Computed values

Calculations on an Al dopant on a Co site (Al_Co) in monoclinic Mg₂RuCoSb₂ (space group C2/c) (1 in 4) with PBEsol yield a substitution energy E_sub of 0.37 eV. Calculations on Hf substituting for Co in delafossite PdCoO2 (space group R-3m) (1 in 7) with PBEsol yield a substitution energy E_sub of -4.76 eV.